Calculations on rhombohedral HfPt2S6 (R-3) with rVV10 (remark: without LO-TO splitting) yield a highest optical phonon frequency at Γ of 325 cm⁻¹.
Calculations on a tetragonal TiTe4(1 1 0) slab (P4/mcc) (18.2 Å film) with MACE-MPA-0 (machine-learned potential) yield a specific surface energy of 0.17 J m-2.
With r2SCAN+SOC, we obtain for the (010) surface of Pd5Au (C2/m) (16.6 Å film) (remark: doubtful: it includes the strain energy of another functional's geometry) a specific surface energy of 1.76 J m-2.
Calculations on rhombohedral Pb4S2SeTe (R-3m) with SOGGA (remark: doubtful: it includes the strain energy of another functional's geometry) yield a heat of formation of -0.45 eV atom⁻¹.
Calculations on orthorhombic In7As5Sb2 (Immm) with DFT-r2SCAN yield a lattice parameter a of 4.069 Å, a b-axis lattice constant of 5.812 Å and a cell length c of 28.97 Å.
With DFT-r2SCAN, we obtain for monoclinic Sr2Pd2Ga (C2/c) a heat of formation of -0.72 eV atom⁻¹.
With LAK, we obtain for a neutral Al interstitial in Al7P5As2 (R3m) (56-atom cell) (remark: doubtful: the moment doesn't fit the electron count, so bands are partly filled on this k-mesh) a net spin magnetization integrated over the cell of 0.778 Bohr magnetons and a largest single-site spin moment (m_max) of 0.061 Bohr magnetons.
Calculations on a neutral Y antisite on the Pd site (Y_Pd) (site 3 of 4) in tetragonal YNb2Pd9 (I4/mmm) (24-atom cell) with DFT-PBEsol yield an average DOS within approximately ±0.4 eV of the Fermi level of 0.499 states/eV per atom.
Calculations on the (100) surface of CoGaGe (P4/nmm) (9.8 Å film) with DFT (LDA) yield an average DOS within approximately ±0.2 eV of the Fermi level of 0.525 states/eV per atom and a largest single-site spin moment (m_max) of 0.001 Bohr magnetons.
Calculations on a neutral Hf monovacancy (V_Hf) (14-fold site) in trigonal Hf6MnAs2 (P31m) (27-atom cell, from the pure elements) with DFT-PBEsol yield an energy of formation of 2.43 eV.
With TASK, we obtain for a neutral Yb antisite on the K site (Yb_K) in trigonal CsK2YbP2O8 (P-3m1) (28-atom cell) (remark: 4f levels left out; 4f moments left out) a net spin magnetization integrated over the cell of 1 Bohr magnetons and a largest single-site spin moment (m_max) of 0.141 Bohr magnetons.
With r2SCAN+D3(BJ), we obtain for a neutral As interstitial in In4Ga2PAs5 (P1) (36-atom cell) a calculated widest DOS gap near the Fermi level EF of 0.652 eV and a calculated energy gap between occupied and unoccupied states of 0.000 eV.
Calculations on a Ge-for-In substitution (Ge_In) in orthorhombic AgInPtO4 (Imma) (1 in 4) with DFT-r2SCAN yield a lattice parameter a of 6.357 Å, a b-axis lattice constant of 6.433 Å, a cell length c of 9.013 Å, an average of the 6 shortest interatomic distances from the doping site of 1.930 Å and a lattice volume change on a per-atom basis of -2.507 %.
Calculations on Cd2ZnTe3 (Cc) with DFT-HSE06 yield a calculated widest DOS gap near the Fermi level EF of 1.672 eV and a calculated energy gap between occupied and unoccupied states of 1.672 eV.
Calculations on monoclinic Ga6Al2P4Sb3As (Cm) with DFT-HSE06 yield an electron effective mass m* of 0.20 m0.
With DFT-PBEsol, we obtain for a neutral Sn monovacancy (V_Sn) in tetragonal La9ScSn2 (P4/mmm) (24-atom cell, from the pure elements) an energy of formation of 3.71 eV.
With DFT-r2SCAN, we obtain for a tetragonal Sr2Pd(1 0 0) slab (I4/mcm) (7.4 Å film) a specific surface energy of 0.32 J m-2.
With DFT-r2SCAN, we obtain for GaAl3P3Bi (R3m) an average volume per atom of 23.0 Å^3/atom.
Calculations on a tetragonal Nb4VMn5(1 1 0) slab (P4/mmm) (4.2 Å film) with PET-OMat-S (machine-learned potential) yield a specific surface energy of 2.23 J m-2.
Calculations on monoclinic Sc2Ni3SnGe (Pm) with DFT-r2SCAN yield an average bond length from Sn to its 7 closest atoms of 2.727 Å and an average bond length from Ge to its 7 closest atoms of 2.608 Å.
With PET-OMat-S (machine-learned potential), we obtain for Sc2InN3 (P4/nmm) an average volume per atom of 12.0 Å^3/atom.
With MACE-MPA-0+D3(BJ) (machine-learned potential), we obtain for a neutral Ca vacancy in Ba2SrCaO4 (P2/m) (32-atom cell, from the pure elements) an energy of formation of 6.39 eV.
With MS0, we obtain for a Cd-for-Al substitution (Cd_Al) (4-fold site) in monoclinic CaAl2SiO6 (Cc) (1 in 8) a net spin magnetization integrated over the cell of 0.999 Bohr magnetons and a largest single-site spin moment (m_max) of 0.583 Bohr magnetons.
Calculations on a cubic Na2LiRhH6(1 1 0) slab (Fm-3m) (7.6 Å film) with WC (remark: doubtful: it includes the strain energy of another functional's geometry) yield a specific surface energy of 0.65 J m-2.